Calculated properties

Compound & Case & Theory & Remark & Absolute IR intensity A per cell (E-field perpendicular to the surface) [km/mol] \\
\hline
α-cristobalite SiO2(101) with 4.9 single silanols per nm² & band of the Hf-O stretch of OH bonded to Hf (mixed with the bend of OH bonded to Hf; the 3rd highest in wavenumber of 3 such; 2 modes per cell) at the reacting site before the step Hf-O-H* + AlMe3 → Hf-O-AlMe2* + CH4 (earlier: HfCl4 binds at O-H and loses Cl as HCl, then H2O replaces the grafted group's Cl with OH, releasing HCl (three times)), 1.6 nm² cell & GGA-PBEsol & not checked against measurements & 2.2 \\
β-phase Si3N4 (0001) surface with areal densities of 6.0 NH2/nm² and 6.0 NH/nm² & band of the antisymmetric N-H stretch of weakly hydrogen-bonded NH2 bonded to Si (2 modes per cell) at the reacting site after the step N-H* + SiPh(OMe)3 → N-SiPh(OMe)2* + MeOH, 1.5 nm² cell & GGA-PBEsol & not checked against measurements; the product may have lower forms & 30 \\
Cl-covered Si(001)-2×1 & band of the antisymmetric Ge-H stretch of GeH3 bonded to Ge (2 modes per cell) at the reacting site after the step GeH4(g) + Cl* → GeH3* + HCl(g) (at a surface Ge atom next to Si), 2.4 nm² cell & rev-vdW-DF2 & not checked against measurements; the product may have lower forms & 0.7 \\